DFT results

amorphous HfO2 with 6.7×10¹⁴ OH/cm², H2O adsorbed on a full inhibitor layer of ethanethiol (bound by EtSH + OH* → C2H5S* + H2O; 3.3 per nm²), simulation cell cross-section 1.19 nm² by transition-state theory on optB88-vdW//r2SCAN+rVV10 (remark: r2SCAN+rVV10 missed its lab check on layers' densities and losses; one patch of a glass that a learned potential made; the reference surface relaxed to a lower form) -> Arrhenius E_des for intact molecular desorption at 250 °C 0.52 eV, log10(k_des/s⁻¹) for molecular desorption at 150 °C 9.8, log10(k_des/s⁻¹) for molecular desorption at 250 °C 11.0, log10(k_des/s⁻¹) for molecular desorption at 350 °C 11.8, log10(k_des/s⁻¹) for molecular desorption at 450 °C 12.3
amorphous SiO2 with 4.1×10¹⁴ OH/cm², tris(methylcyclopentadienyl)yttrium adsorbed on a full inhibitor layer of (dimethylamino)trimethylsilane (bound by SiMe3(NMe2) + H* → SiC3H9* + C2H7N; 2.8 per nm²), simulation cell cross-section 1.45 nm² by transition-state theory on r2SCAN+rVV10 (remark: not checked against measurements; one patch of a glass that a learned potential made; the slab has a lower form; with estimated vibrations) -> Arrhenius E_des for intact molecular desorption at 250 °C 0.65 eV, log₁₀ of the Arrhenius prefactor for desorption of the intact molecule, in s⁻¹, at 250 °C 18.2, log10(k_des/s⁻¹) for molecular desorption at 150 °C 10.4, log10(k_des/s⁻¹) for molecular desorption at 250 °C 11.9, log10(k_des/s⁻¹) for molecular desorption at 350 °C 12.9
W(110) (clean surface), HfCl4 adsorbed on a full inhibitor layer of (dimethylamino)dimethyl(3,3,3-trifluoropropyl)silane (bound by SiMe2(C2H4CF3)(NMe2) → SiC6H13NF3* + CH3*; 1.3 per nm²), simulation cell cross-section 1.48 nm² by transition-state theory on rev-vdW-DF2//r2SCAN+rVV10 (remark: not checked against measurements; the inhibitors move aside, over an unknown barrier; with estimated vibrations) -> Arrhenius E_des for intact molecular desorption at 250 °C 1.51 eV, log10(k_des/s⁻¹) for molecular desorption at 150 °C 0.3, log10(k_des/s⁻¹) for molecular desorption at 250 °C 3.8, log10(k_des/s⁻¹) for molecular desorption at 350 °C 6.1
bare Ru(0001), H2O adsorbed on a full inhibitor layer of N,N-dimethylaniline (bound by PhNMe2 → C8H10N* + ½ H2; 1.9 per nm²), 1.57 nm² cell by transition-state theory on rev-vdW-DF2//r2SCAN+rVV10 (remark: r2SCAN+rVV10 missed its lab check on layers' densities and losses) -> Arrhenius E_des for intact molecular desorption at 250 °C 0.29 eV, log10(k_des/s⁻¹) for molecular desorption at 150 °C 11.1, log10(k_des/s⁻¹) for molecular desorption at 250 °C 11.7, log10(k_des/s⁻¹) for molecular desorption at 350 °C 12.2, log10(k_des/s⁻¹) for molecular desorption at 450 °C 12.5